{"compound": "LaMnO₃", "space_group": "P4/mbm, tetragonal", "method": "HSE06", "magnetization M [μB/atom]": 0.80}
{"compound": "ScFeC₂", "space_group": "Amm2, orthorhombic", "system": "same cell size and shape as ErFeC₂", "method": "LDA+U", "magnetization M [μB/atom]": 0.08}
{"compound": "Na2ScFeO4", "space_group": "P2/m", "method": "optB88-vdW", "magnetization M [μB/atom]": 0.61}
{"compound": "TaMnNiRh", "space_group": "I-4m2", "system": "+1.5% uniaxial strain along [001]", "method": "PBEsol", "magnetization M [μB/atom]": 0.00}